First-principles data

rev-vdW-DF2 gives ReSTe (R3m, rhombohedral) a DOS within ~0.2 eV of E$_F$ of 0.789 states/eV per atom and a mean carrier speed at the Fermi energy of 3.021 10⁵ m/s. MACE-MPA-0 (machine-learned potential) gives ordered Hf$_{0.5}$Ti$_{0.5}$O$_2$ (Cmmm, orthorhombic) an average volume per atom of 11.7 Å3/atom. r2SCAN+rVV10 gives SbB2N3 (P63/mmc) a DOS within ~0.4 eV of E$_F$ of 0.360 states/eV per atom. revPBE gives a sheet of Ga$_2$SbPSe$_6$ (remark: doubtful) an ionization potential of 5.12 eV. DFT-PBEsol predicts that In$_6$AlP$_4$As$_3$ (R3m, rhombohedral) has an average volume per atom of 25.8 Å3/atom. DFT-r2SCAN predicts that ordered PbGe$_{0.5}$Si$_{2.5}$ (Cmm2, orthorhombic) (keeping the Sn$_2$GeSi$_5$ lattice) has a calculated band gap of 0.00 eV. PET-OMat-S (machine-learned potential) predicts that GaInZr₂N₄ (No. 65) has an average volume per atom of 12.2 Å3/atom. DFT-PBEsol predicts that PdPtNi$_6$ (P4/mmm, tetragonal) (remark: doubtful) has a magnetic moment per atom of 0.62 μB/atom.